{"compound": "CaMg3In2", "space_group": "C2/m, monoclinic", "method": "r²SCAN+rVV10", "ρ_calc [g/cm³]": 3.81, "E_compound − E_competing phases [meV/atom]": 35, "E_coh [eV/atom]": 2.42, "DOS at E_F [per eV per atom]": 0.36}
{"compound": "BaLaCuTe3", "space_group": "Pnma, orthorhombic", "method": "r2SCAN meta-GGA", "ρ_calc [g/cm³]": 5.88, "E_compound − E_competing phases [meV/atom]": -18, "E_coh [eV/atom]": 4.31}
{"compound": "Li12Al13O26(001) surface", "space_group": "P-1, triclinic", "method": "r2SCAN meta-GGA", "surface energy [J m-2]": 1.38}
{"compound": "SrCdAs2", "space_group": "Pnma, orthorhombic", "method": "r²SCAN+rVV10", "G [GPa]": 31, "modulus of elasticity in tension [GPa]": 77}
{"compound": "rhombohedral YOF", "space_group": "R-3m", "system": "O vacancy", "method": "the study of a defect in DD-RSH-CAM (with r²SCAN's lattice and size correction)", "DD-RSH-CAM acceptor ionisation energy of the defect, measured from the valence band edge [eV]": 7.33, "DD-RSH-CAM energy separation between the deepest defect level and the nearer of the VBM and CBM [eV]": 2.71, "E_C − E_D of the anion vacancy (DD-RSH-CAM) [eV]": 2.47}
{"compound": "Ta3Be2Si(100) surface", "space_group": "Fddd, orthorhombic", "method": "r2SCAN meta-GGA", "vacuum work function [eV]": 4.72}
{"compound": "Zr2Si2Te3S4", "space_group": "P-1", "method": "r²SCAN+rVV10", "ρ_calc [g/cm³]": 3.98, "E_compound − E_competing phases [meV/atom]": 36, "E_coh [eV/atom]": 4.73}
{"compound": "Ca8Gd15AuO32", "space_group": "R-3m, rhombohedral", "method": "HSE06 hybrid DFT", "calculated E_g [eV]": 2.30}
{"compound": "Nb2Se3", "space_group": "P-62c, hexagonal", "experimental value": "Nb2Se3 (Mo2S3 type, P21/m): density = 7.012 g/cm³ (X-ray density, X-ray diffraction)", "method": "r²SCAN+rVV10", "ρ_calc [g/cm³]": 6.77, "E_compound − E_competing phases [meV/atom]": 32, "E_coh [eV/atom]": 5.34, "DOS at E_F [per eV per atom]": 0.29}
{"compound": "ScGa3O6", "space_group": "R3, rhombohedral", "method": "HSE06 hybrid DFT", "calculated E_g^dir [eV]": 5.32, "calculated band-gap energy (incl. SOC) [eV]": 5.17}
{"compound": "Ti14C13Bi", "space_group": "R3m, rhombohedral", "method": "GGA-PBEsol", "magnetic moment per atom [μ_B/atom]": 0.00}
{"compound": "Sr7Ag24BeF48", "space_group": "Cm, monoclinic", "method": "r2SCAN meta-GGA", "average volume per atom [A^3/atom]": 16.4}
{"compound": "LiCu3HfTe4", "space_group": "P-43m", "method": "r2SCAN meta-GGA", "formation enthalpy [eV/atom]": -0.55}
{"compound": "WRe3ON7H4", "space_group": "Pm, monoclinic", "method": "r2SCAN meta-GGA", "ρ_calc [g/cm³]": 9.77, "E_compound − E_competing phases [meV/atom]": -50, "E_coh [eV/atom]": 5.20}
{"compound": "LiCd2InS4", "space_group": "P2/m", "system": "(001) surface", "method": "HSE06, as a correction to r²SCAN+rVV10", "HSE06 ionisation potential (IP) for the lowest-energy facet [eV]": 7.29, "electron affinity (EA) from the HSE06 hybrid functional [eV]": 4.92}
{"compound": "CsSc2Si2Te2", "space_group": "P-3m1, trigonal", "method": "r2SCAN meta-GGA", "formation enthalpy [eV/atom]": -0.94}
{"compound": "Mg6FeRh3B20", "space_group": "Pm", "method": "r2SCAN meta-GGA", "formation enthalpy [eV/atom]": -0.17}
{"compound": "CO2", "space_group": "Cmce", "method": "r²SCAN+rVV10", "E_ST (hole) [eV]": 0.02, "STH level depth [eV]": 0.72}
{"compound": "Li2TiN2", "space_group": "P42/nmc", "method": "r2SCAN meta-GGA", "magnetic moment per atom [μ_B/atom]": 0.00}
{"compound": "CsHfReN4", "space_group": "R-3m", "method": "r2SCAN meta-GGA", "B_0 [GPa]": 37}
{"compound": "Be9Al22Si9As40", "space_group": "P2, monoclinic", "method": "HSE06 hybrid DFT", "magnetic moment per atom [μ_B/atom]": 0.00}
{"compound": "TlAgMgHgS4", "space_group": "I-4, tetragonal", "method": "r2SCAN meta-GGA", "G [GPa]": 15, "modulus of elasticity in tension [GPa]": 41}
{"compound": "MgTl2SiP4", "space_group": "I-42m, tetragonal", "method": "G0W0 with spin-orbit coupling", "calculated E_g [eV]": 1.29}
{"compound": "Y2CdWO7", "space_group": "Cmcm, orthorhombic", "method": "r2SCAN meta-GGA", "formation enthalpy [eV/atom]": -2.88}
{"compound": "KNaTlAlF6", "space_group": "F-43m", "method": "r2SCAN meta-GGA", "B_0 [GPa]": 54}
{"compound": "Ti4SiB6", "space_group": "Cmmm, orthorhombic", "method": "r2SCAN meta-GGA", "average volume per atom [A^3/atom]": 9.5}
{"compound": "COS(11-20) surface", "space_group": "R3m, rhombohedral", "method": "r²SCAN+rVV10", "ionisation energy [eV]": 7.36}
{"compound": "Sr2InMoO5N(130) surface", "space_group": "Cmc21, orthorhombic", "method": "r2SCAN meta-GGA", "surface energy [J m-2]": 0.55}
{"compound": "Nd6IrTe5", "space_group": "C2/m, monoclinic", "method": "r²SCAN+rVV10", "B_0 [GPa]": 54}
{"compound": "La2Ir2Al", "space_group": "C2/c", "method": "r2SCAN meta-GGA", "average volume per atom [A^3/atom]": 22.4}
{"compound": "KBiTiO4(100) surface", "space_group": "P21/c, monoclinic", "system": "against: CdTe", "method": "HSE06, as a correction to r²SCAN+rVV10", "HSE06 depth of the valence band maximum below the vacuum level [eV]": 4.35, "electron affinity (EA) from the HSE06 hybrid functional [eV]": 0.55}
{"compound": "ZnWN2(10-13) surface", "space_group": "P63/mmc, hexagonal", "method": "r2SCAN meta-GGA", "surface energy [J m-2]": 2.14}